Simulation summary

[LC-ωPBE] •Si≡C_3 centre near the polar-face 4H-SiC/SiO₂ interface, 0.8 Å into the 4H-SiC from interface 1, the Si face, (0001), of 4H-SiC against SiO2, total charge 0, reaction: Si• + HF → Si-F + H (remark: one path at one site in one model; the released atom ends up bonded, not free; more than one step, with one saddle converged; not checked against measurements): apparent activation energy relative to the separated neutral dangling bond and gas-phase HF = 1.17 eV
[r²SCAN] Si dangling bond with two Si and one O back bonds near the Si(001)/Al₂O₃ interface, 0.6 Å into the Si from interface 1, the upper (001) face of Si against Al2O3, total charge 0, reaction: Si• + HF → Si-F + H (remark: one path at one site in one model; a route with other bond changes is lower; the released atom ends up bonded, not free; not checked against measurements): apparent activation energy relative to the separated neutral dangling bond and gas-phase HF = 0.91 eV